Computed values

compound	space group	system	functional	remark	result
single O atom on a pristine freestanding h-BN monolayer	-	-	r²SCAN+rVV10	r2SCAN+rVV10 missed the one such barrier measured; bonds of the sheet break open	energy relative to the free atom (at the transition state for passing through) 2.16 eV; energy relative to ½ O2 (at the transition state for passing through) 4.97 eV
CH₂CH* → CH₂* + CH* on Si-terminated IrSi(011) (lattice parameters b < a < c)	-	-	rev-vdW-DF2	this method missed its lab check	activation barrier from the adsorbed reactant 1.51 eV
α-cristobalite SiO2(101) with 4.9 single silanols per nm²	-	reaction O-SiH2(NEt2)* + NH2 → O-SiH(NEt2)* + NH3 (hydrogen abstraction by a radical; following O-H* + SiH2(NEt2)2 → O-SiH2(NEt2)* + HNEt2; the grafted Si is bonded to one O of the surface), 1.63 nm² cell	transition-state theory on rev-vdW-DF2//r²SCAN+rVV10	not checked against measurements; depends by tenths of an eV on whether the radical is hydrogen-bonded; depends on whether the radical takes a hydrogen bond	log10 of the rate of crossing the barrier in s⁻¹ (from the gas at 1 Torr, per free site, 400 °C) 5.0
Li₂PtSb	F-43m, cubic	r2SCAN-optimized geometry	DFT-r2SCAN	-	ballistic conductance per area (across the (001) plane) 0.631 ×10¹⁵ S/m²; ballistic conductance per area (across the (110) plane) 0.638 ×10¹⁵ S/m²; ballistic conductance per area (across the (111) plane) 0.662 ×10¹⁵ S/m²
hydrogenated a-SiCN containing 39 atom % H (Si₃₆N₂₂C₂₈H₅₄ supercell)	-	reaction Si-H + NH3 → Si-NH2 + H2 of one molecule with one Si-H bond, for one reaction site picked to give a low-energy transition state, where H bonded to 1 Si is displaced from Si bonded to 1 H, 1 N and 2 C, breaking a 1.49 Å bond	r²SCAN+rVV10	the glass is a bond-switching model	zero-point correction to the energy of the molecule beside the bond before it reacts (relative to the free gas and the empty glass) 0.08 eV; zero-point correction to the reaction energy (from the free gas and the empty glass, with the by-product removed to the gas) -0.18 eV
β-SiC	-	(Ge_Si–V_Si) defect complex, most stable configuration on the diffusion path	DFT-r2SCAN	not checked against measurements	relaxation volume (charge 0) -6.1 Å³
β-Si3N4	P63/m	O on N's site, in its lowest form at each charge	DFT-HSE06	a doubtful state; not checked against measurements	transition level above the valence band top at a hydrostatic volume change of -1.5% (+1/-1) 3.982 eV; transition level above the valence band top at a hydrostatic volume change of +1.5% (+1/-1) 3.912 eV; transition level above the valence band top at -2% biaxial strain in the (001) plane (+1/-1) 4.069 eV; transition level above the valence band top at +2% biaxial strain in the (001) plane (+1/-1) 3.778 eV; transition level above the valence band top at -1% strain under uniaxial stress along [100] in the most favourable orientation (+1/-1) 3.936 eV; transition level above the valence band top at +1% strain under uniaxial stress along [100] in the most favourable orientation (+1/-1) 3.910 eV
ZnEt2 adsorbed on bare Ru(0001)	-	coverage 0.63 per nm², reacted: split into ZnC2H5 (on Ru) and C2H5 (on Ru), 1 Zn-C bond opened	rev-vdW-DF2	-	shortest bond from adsorbate C to surface Ru 2.18 Å
OH-terminated m-ZrO₂(-111) (4.5 bridging OH nm⁻²)	-	surface Zr atom (bonded to 6 O, and to F of the adsorbate; 1.7 Å below the adsorbate-free surface's top heavy atom; one of 3 alike) beside reacted NF3 (split into NO (with O from the slab, with no bond to the surface) and 3 × F (on Zr)), coverage 0.75 × 10¹⁴ cm⁻²	PBEsol ΔSCF on r²SCAN+rVV10 geometries	its lab check passed, but had no case like this; its calibration, in a metal, may not carry over; other products may be lower; less sure for a transition metal in a compound	core-level Zr 3d5/2 binding energy (from the vacuum level of the adsorbate-free surface, calibrated to one measured line) 186.02 eV
amorphous InGaZnO4 with 6.9 OH per nm²	-	C atom (bonded to 2 H and C, and to Ga of the surface) of intact adsorbed C2H4, coverage 0.86 per nm²	PBEsol ΔSCF on r²SCAN+rVV10 geometries	not checked against measurements; one small patch, and a learned potential made the glass; the surface is metastable, as it has a lower form; a bond of the surface opens	core-level C 1s binding-energy shift (relative to C bonded to 2 H and C in gaseous C2H4) -2.19 eV
N(CH₃)₂ adsorbed on the Si-terminated NbSi₂(10-12) surface	-	-	r²SCAN+rVV10//rev-vdW-DF2	the same calculation in rev-vdW-DF2 missed its lab check	formation energy (against CH4(g), NH3(g) and H2(g)) 0.69 eV
anatase polymorph of TiO₂	-	(112)-oriented film under -1% biaxial strain, space group C2/c, axes of the ideal anatase cell with a ≤ b, single domain, 0 K, constant strain	r²SCAN+rVV10 with PBEsol's Born charges and ε∞	this method missed its lab check	mean static permittivity 45.8; static permittivity normal to the film 52.4; static permittivity along a 55.2; static permittivity along b 55.2; static permittivity along c 27.2
Σ9(221)[1-10] STGB in CsCl-type RuAl with S substituted for Ru	-	solute coverage 1.25 atoms/nm²	r²SCAN + Landauer transport	this method missed its lab check on pure metals' clean boundaries; may not be converged	specific resistance added to the clean boundary's 0.252 fΩ m²; specific resistance 1.10 fΩ m²; mean electron reflection probability 60.3 %; Landauer conductance per area 0.5471 ×10¹⁵ S/m²
(100) silicon with a 2×1 dimer reconstruction and every dimer atom singly H-terminated	-	etch step (*Si)2(*SiH)Si(CH3) + HF(g) → (*Si)2SiF(CH3) + *SiH2 (HF breaking the Si-Si dimer bond), cell area 1.18 nm²	r²SCAN+rVV10	this method missed its lab check on barriers	activation barrier (from the adsorbed state) 1.56 eV; transition-state energy (relative to the separated reactants) 1.36 eV; reverse barrier 2.56 eV
adatom of Pd on free-standing pentagonal monolayer PdS₂	-	-	DFT-HSE06	a charge is only barely stable; such values missed their lab check	transition level above valence band (0/-1) 2.17 eV; transition level below conduction band (0/-1) 0.02 eV; transition level relative to the vacuum level (0/-1) -4.03 eV
amorphous indium gallium zinc oxide with an atomic ratio of In:Ga:Zn = 1:1:2	-	O atom (bonded to 1 In, 1 Ga and 1 Zn; 2.85 Å from the defect) at an O vacancy holding one H (charge -1; as H on metal; the missing O was bonded to 2 Ga and 1 Zn; nearest metals Ga at 1.6 Å, Zn at 2.0 Å, In at 3.0 Å, Zn at 3.2 Å and Zn at 3.4 Å)	HSE06 on r²SCAN geometries	such values missed their lab check; a learned potential made the glass; it may ionize in a larger cell; metals trap two of the electrons, and in HSE06 such forms are almost never as stable as charge +1; includes a lasting rearrangement of the glass	quadrupole coupling C_Q of ¹⁷O 5.84 MHz
Pca2₁ HfO₂	-	lattice-matched to the polar phase's (001) plane under -1% biaxial strain, in its own preferred orientation by energy	DFT-PBEsol	not checked against measurements	shortest edge of the pseudocubic cell 4.968 Å; middle edge of the pseudocubic cell 5.075 Å; longest edge of the pseudocubic cell 5.176 Å
amorphous In-Ga oxide (In:Ga = 1:2)	-	In atom (bonded to 6 O at 2.08 to 2.36 Å), defect-free, quenched sample 1	DFT-r2SCAN	such values missed their lab check, which had only other elements; a learned potential made the glass; the sign means little, as η is near 1	quadrupole coupling C_Q of ¹¹⁵In -222 MHz; field-gradient asymmetry η 0.92
O at an interstitial site in amorphous In-Ga-Zn oxide (In:Ga:Zn = 2:1:2 at. ratio)	-	at a site where it rests at charge 0 as a peroxide ion, with O bonded to Ga at 1.88 Å, Zn at 2.01 Å, and O bonded to In at 2.12 Å, Zn at 2.16 Å, In at 2.50 Å	DFT-r2SCAN	a learned potential made the glass; not checked against measurements, and a related check on crystals missed; the RPA puts such levels lower in energy; one site in one model	transition level below conduction band (0/-2) 0.71 eV
reaction SiF₂BrI(g) → SiF₂Br(g) + I(g)	-	-	PBE0-D3(BJ)//ωB97X-D3(BJ)	not checked against measurements	bond dissociation energy at 0 K 3.20 eV
isolated system of one neutral bromine atom and one neutral iridium atom	-	for the lowest-energy unrestricted determinant found	scalar-relativistic r²SCAN	-	expectation value of S² (0.35 Å apart) 0.00; expectation value of S² (0.4 Å apart) 0.00; expectation value of S² (0.45 Å apart) 0.00; expectation value of S² (0.5 Å apart) 0.00; expectation value of S² (0.6 Å apart) 0.00; expectation value of S² (0.7 Å apart) 0.00
the aqueous cleavage of the Si-O bond of SiF3-OSi(NH2)3 (a cluster model of silicon oxynitride) by HF2⁻	-	3 further explicit waters, etchant at 1 mol/L, associative path	r²SCAN-D4/SMD//B3LYP-D4	this method missed its lab check; no saddle was found, so a constrained structure stands in for it	Gibbs energy of the first transition state relative to the separated reactants (Si-O forms and H transfer, 25 °C) 20.3 kJ/mol
CF₃C(O)O* fragmentation step giving CF₃* + CO₂* on an Rh(111) slab	-	-	harmonic transition-state theory on r²SCAN+rVV10//rev-vdW-DF2	the same calculation in rev-vdW-DF2 missed its lab check on barriers; the slab's lower magnetic state isn't used	log10 of the forward rate constant in s⁻¹ (200 °C) -4.8; log10 of the forward rate constant in s⁻¹ (300 °C) -1.7; log10 of the forward rate constant in s⁻¹ (400 °C) 0.6; log10 of the backward rate constant in s⁻¹ (300 °C, per site at unit coverages) -3.3
SiCl₄ adsorbed on the clean GaSb(110) surface	-	molecularly adsorbed at 0.63 per nm²	r²SCAN+rVV10	-	net Bader charge on the adsorbate -0.04 e; vacuum level shift on adsorption -0.20 eV